| Compound | Symmetry | Case | Method | Remark | Result |
|---|---|---|---|---|---|
| monoclinic Ge2 Si1 | C2 | (100)-oriented surface, 8.3 Å film, hydrogen-capped | WC | doubtful: it includes the strain energy of another functional's geometry | E_surf with the bulk solid and H2 molecules as reference states 0.537 J m⁻² |
| Cr3Si-type Ta3Pt | - | - | r²SCAN+D3(BJ)-ATM | - | density of electronic states g(E) within roughly 0.4 eV on either side of the Fermi level 0.954 states/eV per atom |
| L12 Fe3Pt | Pm-3m | (311)-oriented surface, 4.4 Å film | HSE06 hybrid DFT | - | theoretical VBM–CBM gap 0.00 eV |
| monoclinic Ag1 Al1 | C2/m | - | HSE06 hybrid DFT | - | density of electronic states g(E) within roughly 0.2 eV on either side of the Fermi level 0.235 states/eV per atom |